{"compound": "tetragonal InAlO3", "space_group": "I4/mcm, No. 140", "method": "HSE06@PBE", "calculated bandgap [eV]": 2.11}
{"compound": "rock-salt PbSe", "space_group": "Fm-3m", "expt.": "band gap 0.27 eV (halite)", "method": "B3PW91", "calculated bandgap [eV]": 1.20}